Task: estimate the MACE-MPA-0 (machine-learned potential) result for WRu2Co3 (space group P3m1).
Answer: bulk modulus B 244 GPa

Q: What does MACE-MPA-0 (machine-learned potential) give for Si5C4Ge (space group I-4m2) (uniaxial strain ε = +1.5% along [001])?
A: The volume is 12.2 Å3/atom.